crystal  case  functional  remark  mean optical permittivity
Hf0.75Zr0.25O2 in the tetragonal P42/nmc structure with Gd replacing 6.25% of the cations, charge-balanced by vacancies on 1.56% of the O sites  zero external stress, random alloy modelled by one Hf23Zr7Gd2O63 SQS  PBEsol  not checked against measurements  5.23